Computed values

When tetragonal Sr₂Cu₃O₄Br₂ in I4/mmm is calculated with r2SCAN, the vibrational free energy (50 K) is 44 meV/atom, the vibrational free energy (100 K) is 40 meV/atom, the vibrational free energy (200 K) is 24 meV/atom, the vibrational free energy (298 K) is -3 meV/atom, the vibrational free energy (600 K) is -123 meV/atom and the vibrational free energy (1000 K) is -340 meV/atom. We ran r2SCAN+U on rhombohedral Mg₂FeRuO₆ in R3 and found that its nearest neighbours (Ru–O) is 1.91 Å, its nearest neighbours (Fe–O) is 1.93 Å and its nearest neighbours (Mg–O) is 2.02 Å. When Ca2Al2O5 in Ima2 is calculated with r2SCAN, the spontaneous polarisation is 37.4 μC/cm², the switching barrier upper bound is 96.5 meV/atom, the polar well depth upper bound is 96.5 meV/atom, the ideal switching field upper bound is 58.3 MV/cm and the non-polar reference's energy above the crystal is 96.5 meV/atom. We ran HSE06+SOC on electrons in the conduction band of hexagonal Na₆WP₄ in P6₃mc and found that its Seebeck coefficient at 300 K (doping 1e+18 per cm³) is -639 μV/K, its Seebeck coefficient at 300 K (doping 1e+19 per cm³) is -442 μV/K, its Seebeck coefficient at 300 K (doping 1e+20 per cm³) is -248 μV/K and its Seebeck coefficient at 300 K (doping 1e+21 per cm³) is -84 μV/K. When La2ZnZrO6 in R-3 is calculated with HSE06, the electronic permittivity is 4.39, the refractive index is 2.09, the birefringence is 0.102, the reflectance below the gap is 0.125 and the electronic polarisability is 16.8 Å³ per formula unit. We ran r2SCAN on orthorhombic LaGaO₃ and found that its mean phonon frequency (La) is 132 cm-1, its mean phonon frequency (Ga) is 242 cm-1 and its mean phonon frequency (O) is 399 cm-1. We ran HSE06+SOC on Ca2N2F in C2/c and found that its undoped Seebeck coefficient (300 K) is 0 μV/K, its undoped Seebeck coefficient (600 K) is 1 μV/K and its undoped Seebeck coefficient (900 K) is 2 μV/K. When β-ZnB₄O₇ (for T = 600 K) is calculated with r2SCAN, the frequency below which heat is carried in 100 nm grains (50%) is 136 cm-1 and the frequency below which heat is carried in 100 nm grains (90%) is 639 cm-1. We ran r2SCAN on cubic Dy₂Ru₂O₇ in Fd-3m (for T = 300 K) and found that its frequency below which heat is carried (50%) is 51 cm-1 and its frequency below which heat is carried (90%) is 184 cm-1. When SrCrF4 in I4/mcm is calculated with r2SCAN+U, the vibrational free energy (50 K) is 45 meV/atom, the vibrational free energy (100 K) is 43 meV/atom, the vibrational free energy (200 K) is 29 meV/atom, the vibrational free energy (298 K) is 5 meV/atom, the vibrational free energy (600 K) is -106 meV/atom and the vibrational free energy (1000 K) is -312 meV/atom. When electrons in NbO(PO4) in Pna21 is calculated with HSE06+SOC, the Seebeck coefficient at 300 K (doping 1e+18 per cm³) is -674 μV/K, the Seebeck coefficient at 300 K (doping 1e+19 per cm³) is -476 μV/K, the Seebeck coefficient at 300 K (doping 1e+20 per cm³) is -280 μV/K and the Seebeck coefficient at 300 K (doping 1e+21 per cm³) is -79 μV/K. We ran r2SCAN on orthorhombic KBF₄ and found that its highest polar longitudinal frequency is 1180 cm-1.